{"formula": "aluminum nitride AlN", "case": "boron-nitrogen pair (B_Al–N_i), charge +1, Cs symmetry", "xc": "DFT (r2SCAN)", "remark": "the ground state's spin is unsure", "N–N bond length at the defect [Å]": 1.277, "mean separation of the defect's boron atom from 4 neighbouring nitrogen atoms [Å]": 1.622, "total spin magnetic moment [μ_B]": 2}